## 6R-TaSe2, biaxially strained by +1% in the (0001) plane, cell otherwise fixed
DFT-LDA results
average DOS within approximately ±0.2 eV of the Fermi level: 0.656 states/eV per atom

## tetragonal Zr2Mn (#139)
DFT (r2SCAN) results
average DOS within approximately ±0.2 eV of the Fermi level: 1.128 states/eV per atom
⟨vF⟩: 2.869 10⁵ m/s

## tetragonal FeCoNi6 (#123)
DFT (PBEsol) results
average DOS within approximately ±0.2 eV of the Fermi level: 1.353 states/eV per atom
spin polarisation in the vicinity of the Fermi level: -78.30 %
largest local spin magnetic moment μ_spin: 2.785 μB
magneto-crystalline anisotropy energy per atom (positive values indicate an easy axis): -0.023 meV atom⁻¹
magnetocrystalline anisotropy energy density (positive for an easy axis): -0.357 MJ/m³
orbital moment m_orb of the most strongly magnetic element: 0.051 μB

## monoclinic In3Al2P5 (#12)
v2-sregTM results
average DOS within approximately ±0.2 eV of the Fermi level: 0.417 states/eV per atom